Q: What does r2SCAN+rVV10 give for polar orthorhombic (Pca21) Hf0.5Zr0.5O2 with La on 6.25% of the cation sites and compensating vacancies on 1.56% of the O sites ((001) film at 0% biaxial strain, one quasi-random Hf15Zr15La2O63 cell, uniform polarization reversal with oxygen crossing the cation planes, through Pbcm)?
A: The average volume per cation in the transition-state structure is 33.54 Å3 and the calculated band gap (at the transition state) is 4.01 eV.

Q: What does HSE06 give for migration of the boron interstitial in rutile SnO₂ (space group P4₂/mnm) (path: the lowest for long-range travel along one line, charge +3) (remark: not checked against measurements)?
A: The minimum eigenvalue of ΔPij = Pij(saddle) − ⟨Pij(ground state)⟩, averaged over orientations, P being the elastic dipole tensor (positive for expansion) is -2.9 eV, the intermediate principal component of the activation elastic dipole, saddle point minus orientation-averaged ground state (positive if it expands the crystal) is -2.1 eV and the largest principal value of the saddle-point elastic dipole tensor relative to the orientationally averaged ground-state dipole tensor (positive for lattice expansion) is 8.3 eV.

Task: estimate the rev-vdW-DF2 result for CHNH₂ adsorbed on the Al-terminated RuAl(100) surface.
Answer: shortest interfacial C–Al bond, adsorbate C to surface Al 1.95 angstrom, shortest interfacial C–Ru bond, adsorbate C to surface Ru 2.44 angstrom, shortest interfacial N–Al bond, adsorbate N to surface Al 2.00 angstrom, intra-adsorbate C–H bond length 1.11 angstrom, intra-adsorbate C–N bond length 1.51 angstrom and intra-adsorbate N–H bond length 1.03 angstrom

Q: What does DD-PBE0 on HSE06 geometries give for substitutional palladium (Pd_Si) in Si (charge +1, spin 1/2, about C3v symmetry, nucleus: Pd with 4 Si at 2.38 to 2.40 Å, part of the defect, 2.4 Å from the atom with the most spin)?
A: The N↑ − N↓ in the atom's Voronoi cell is 0.173 electrons.

Task: estimate the scalar-relativistic r2SCAN result for a free pair of neutral argon and xenon atoms (spin treatment: unrestricted, state: lowest found).
Answer: ⟨S²⟩ value at R = 0.25 Å 2.01, ⟨S²⟩ value at R = 0.3 Å 2.68, ⟨S²⟩ value at R = 0.35 Å 0.00, ⟨S²⟩ value at R = 0.4 Å 0.00, ⟨S²⟩ value at R = 0.45 Å 0.00 and ⟨S²⟩ value at R = 0.5 Å 2.01

Task: estimate the DD-r2SCAN result for F on O's site in Si2N2O (space group Cmc21) (in its lowest form at each charge) (remark: not checked against measurements).
Answer: lowest eigenvalue of the elastic dipole tensor in charge state +1, with the Fermi level at the VBM (positive for lattice expansion) -5.5 eV, second-largest principal value of the elastic dipole tensor Pij at q = +1 with the Fermi level at the valence band edge (positive sign for expansion) -0.5 eV and maximum principal elastic dipole, charge +1, EF − E_VBM = 0 (positive for expansion) 1.2 eV

Q: What does B2GP-PLYP-D3(BJ)//ωB97X-D3(BJ) give for the gas-phase dissociative electron attachment e⁻ + CF3CH=CHCF3 → CF3CHCH + CF3⁻ (parent molecule: (E)-1,1,1,4,4,4-hexafluoro-2-butene) (remark: not checked against measurements)?
A: The thermochemical threshold at 0 K is 2.93 eV.

Task: estimate the r2SCAN+rVV10 result for the etch step (*Si)2(*SiH)GeH + F2(g) → (*Si)(*SiH)GeHF + *SiF (F2 breaking the Ge-Si back bond) on (100)-(2×1) Si₀.₅Ge₀.₅ with one H on each dimer atom (initial Ge site coordination: 1 H at 1.54 Å + 3 Si at 2.40/2.41/2.44 Å, A_cell = 1.22 nm²) (remark: one random arrangement of the alloy).
Answer: ZPE(product) − ZPE(separated reactants) 0.06 eV